Computed values

## rhombohedral HfSrCO (space group R3m, #160), -2.4% biaxial strain in the (0001) plane
HSE06@PBE results
calculated bandgap: 1.57 eV

## tetragonal V2Se5 (space group I4/mmm, #139), at 1.5 GPa
DFT-LDA results
atomic volume: 32.4 Å³ per atom

## tetragonal Zr3HfO8 (space group P-42m, #111)
HSE06 hybrid DFT results
calculated bandgap: 5.83 eV

## rhombohedral SrBaPI (space group R3m, #160)
GGA-PBEsol results
lowest optical-branch frequency at the BZ center (negative for an imaginary mode): 58.57 cm^-1

## monoclinic NiPd3Ge4 (space group Pm, #6), at 7.5 GPa
GGA-PBE results
atomic volume: 15.3 Å³ per atom

## AuSbPBr (space group P3m1), at 0.5 GPa
PBE+D3(BJ) results
unit cell dimension a: 3.621 angstrom
lattice parameter c: 17.64 angstrom
ρ_calc: 7.122 g/cc
mean nearest-neighbour distance: 2.493 angstrom
distance from gold to the furthest atom in its first coordination sphere: 2.614 angstrom
volume change: -1.202 %

## rhombohedral Au3Mn3O8 (space group R32, #155)
GGA-PBEsol results
average DOS within approximately ±0.4 eV of the Fermi level: 0.297 states/eV per atom
spin polarization ratio near the Fermi energy: -30.38 %
largest local spin magnetic moment μ_spin: 3.351 μ_B

## monoclinic TiZrSiGe (space group Pm, #6), +1.5% biaxial strain in the (001) plane, other dimensions held
GGA-PBEsol results
calculated bandgap: 0.00 eV